{"formula": "amorphous In-Zn oxide (In:Zn = 1:3)", "case": "Zn atom (bonded to 4 O; to 5 O without the defect; 2.33 Å from the defect) at interstitial H (charge -1; as a hydroxyl; nearest metals Zn at 2.2 Å, Zn at 2.3 Å, Zn at 2.4 Å, Zn at 2.6 Å and In at 2.8 Å)", "xc": "HSE06 on r2SCAN geometries", "remark": "such values missed their lab check; a learned potential made the glass; it may ionize in a larger cell; metals trap two of the electrons, and in HSE06 such forms are almost never as stable as charge +1", "C_Q (e²qQ/h) of ⁶⁷Zn [MHz]": 15.3}
{"formula": "non-crystalline In-Zn oxide of metal composition In:Zn = 1:1", "case": "Zn atom (bonded to 4 O; 3.69 Å from the defect) at an O vacancy (charge 0; the missing O was bonded to 2 In and 3 Zn; nearest metals Zn at 1.7 Å, In at 2.0 Å, Zn at 2.2 Å, Zn at 2.6 Å and In at 2.6 Å)", "xc": "DFT-r2SCAN", "remark": "such values missed their lab check; a learned potential made the glass", "C_Q (e²qQ/h) of ⁶⁷Zn [MHz]": 24.4, "EFG asymmetry parameter η": 0.84}
{"formula": "non-crystalline In-Zn oxide of metal composition In:Zn = 1:5", "case": "Zn atom (bonded to 4 O; 3.97 Å from the defect) at interstitial H (charge -1; as a hydroxyl; nearest metals Zn at 2.4 Å, Zn at 2.5 Å, Zn at 2.5 Å, Zn at 2.5 Å and Zn at 2.6 Å)", "xc": "DFT-r2SCAN", "remark": "such values missed their lab check; a learned potential made the glass; it may ionize in a larger cell; metals trap two of the electrons, and in HSE06 such forms are almost never as stable as charge +1", "C_Q (e²qQ/h) of ⁶⁷Zn [MHz]": 27.1, "EFG asymmetry parameter η": 0.67}
{"formula": "amorphous 3:1:1 indium-gallium-zinc oxide", "case": "Zn atom (bonded to 4 O; 2.56 Å from the defect) at an O vacancy holding two H (charge +2; as one H on metal and a hydroxyl; the missing O was bonded to 1 In and 3 Zn; nearest metals In at 2.0 Å, Zn at 2.1 Å, Zn at 2.3 Å, Zn at 2.8 Å and Zn at 3.1 Å)", "xc": "LAK on r2SCAN geometries", "remark": "such values missed their lab check; a learned potential made the glass", "C_Q (e²qQ/h) of ⁶⁷Zn [MHz]": 8.5}